Formula	Space group	Case	Functional	Remark	Result
amorphous In-Ga-Zn oxide (In:Ga:Zn = 2:3:1)	-	O atom (neighbours Ga at 1.86 Å (which has 4 O), Ga at 1.90 Å (4 O), Ga at 2.09 Å (5 O)), defect-free, quenched sample 7, 1 eV broadening, energy scale calibrated to ZnO's measured peak	r²SCAN with half a core hole	such values missed their lab check; a learned potential made the glass	onset of the O K-edge absorption (where the cross-section reaches 0.25 Mb) 532.93 eV; centroid of the O K-edge absorption (over 528 to 548 eV) 538.79 eV; peak energy of the O K-edge absorption (1st of 3 peaks) 535.3 eV; peak energy of the O K-edge absorption (2nd of 3 peaks) 537.3 eV; peak energy of the O K-edge absorption (3rd of 3 peaks) 541.1 eV
m-ZrO2	-	substitutional Fe on the Zr site (Fe_Zr), defect charge -1, spin moment 5 μ_B, concentration 1·10²⁰ cm⁻³, neglecting scattering by free electrons and holes	HSE06 (partly with r²SCAN force constants) + T-matrix and Boltzmann transport	the same calculation in r2SCAN missed its lab check on dopants that give free carriers; leaves out scattering by the defect's spin or reorientation; the host's anharmonic force constants fit less well than usual	mean phonon-defect scattering rate from the mass change alone (1.5 THz) 0.070 ns⁻¹; mean phonon-defect scattering rate from the mass change alone (2 THz) 0.22 ns⁻¹; mean phonon-defect scattering rate from the mass change alone (3 THz) 1.4 ns⁻¹; mean phonon-defect scattering rate from the mass change alone (4 THz) 5.0 ns⁻¹; mean phonon-defect scattering rate from the mass change alone (6 THz) 21 ns⁻¹; mean phonon-defect scattering rate from the mass change alone (8 THz) 22 ns⁻¹
antiferroelectric orthorhombic (Pbca) Hf0.5Zr0.5O2 doped with carbon at 1.56% of the anion sites and compensated by vacancies at 1.56% of the oxygen sites	-	no applied stress, one SQS realization with cell contents Hf16Zr16CO62	PBEsol	not checked against measurements	energy relative to the polar Pca21 phase -11.4 meV per formula unit
HfZrO4	Pc	La on Hf's site next to N on O's site, polar orthorhombic phase, Hf and Zr in alternate (001) planes, charge +1, spin 1/2, on the O site with 2 Hf and 2 Zr at a mean 2.19 Å, about C1 symmetry, nucleus: La with 7 O at 2.27 to 2.77 Å and 1 N at 2.64 Å, part of the defect, 2.64 Å from the atom with the most spin	PBEsol on HSE06 geometries	this charge is never the stable one; the isotropic part lacks core polarization	isotropic ¹³⁹La hyperfine coupling a -6.33 MHz; axial ¹³⁹La hyperfine coupling b (A∥ = a + 2b) -2.33 MHz